Computed values

r²SCAN+U predicts that K2Ni3F8 (space group C2/m) has an electron effective mass m* of 18.00 m₀. r²SCAN+rVV10 predicts that C11H5F4NO (space group P-1) has an electron effective mass m* of 5.60 m₀. r²SCAN+rVV10 gives Ba3ThS7 (space group Imm2) an electron effective mass m* of 0.58 m₀. r²SCAN+rVV10 predicts that NaAgCl4 (space group P21/c) has an electron effective mass m* of 1.50 m₀. r²SCAN+rVV10 gives Ba3BiP (space group P21/c) an electron effective mass m* of 0.41 m₀. r²SCAN+rVV10 predicts that Tl3HoSc2Te6 (space group C2/m) has an electron effective mass m* of 0.83 m₀. r²SCAN+rVV10 predicts that K2LiHoCl6 (space group P21/c) has an electron effective mass m* of 6.50 m₀. r2SCAN gives Bi2O3 (space group Fdd2) an electron effective mass m* of 1.10 m₀.